First-principles data

Q: What does r²SCAN give for Co_Cu (5-fold site) in La2PdCu3Zn4 [P-4m2] (substitution level 1/12)?
A: The DOS near EF (about ±0.4 eV) is 0.637 states/eV per atom.

Q: What does r²SCAN+rVV10 give for the (101) surface of Ti2Rh4Ni2B [I4/mmm] (8.8 Å film)?
A: The calculated bandgap is 0.00 eV.